Computed values

formula & symmetry & method & volume per atom [Å³/atom] \\
\hline
Cr2 N2 Ti1 W1 & P4mm, #99 & PBEsol & 10.2 \\
MgZn2-type CeOs₂ & - & PET-OMat-S (machine-learned potential) & 18.5 \\